Computed values

| formula | space group | case | method | remark | isotropic ⁵³Cr hyperfine coupling constant [MHz] | anisotropic hyperfine constant b of ⁵³Cr (A∥ = a + 2b) [MHz] |
|---|---|---|---|---|---|---|
| anatase titanium dioxide | I4_1/amd | chromium dopant on a titanium site, charge -1, spin 3/2, about D2d symmetry, nucleus: Cr with 6 O at 1.97 to 1.98 Å, part of the defect and with the most spin | DD-PBE0 on HSE06 geometries | transition-metal guests' couplings missed their lab check; the orbital term is left out, and may be large | 30.7 | -0.15 |